First-principles data

At the HISS level, O vacancy near the amorphous Al2O3/amorphous InGaZn4O7 interface (mixed Al/In/Zn coordination (1/1/1), 0.2 Å inside a-InGaZn4O7 from interface 2) (remark: one site in one model; a metastable level in HSE06; the glass itself may hold the carrier; a lower structure may be missing; the same calculation in HSE06 missed its lab check) shows a (+2/+1) charge transition level above the VBM of amorphous InGaZn4O7 of 3.37 eV. According to DFT-HSE06, an O vacancy near the interface of amorphous HfO2 on amorphous InGaZn4O7 (6.7 Å into the amorphous InGaZn4O7 from interface 1, at a site bonded to 2 Ga + 1 Zn) (remark: one site in one model; one charge is only metastable; the glass itself may hold the carrier; not converged with the cell's size; a lower structure may be missing; this method missed its lab check) has a (+2/0) charge transition level above the VBM of amorphous InGaZn4O7 of 2.95 eV, an E_C − E_t (+2/0, a-InGaZn4O7) of -0.48 eV, a (+2/0) charge transition level above the VBM of amorphous HfO2 of 2.64 eV and an E_C − E_t (+2/0, a-HfO2) of 2.91 eV.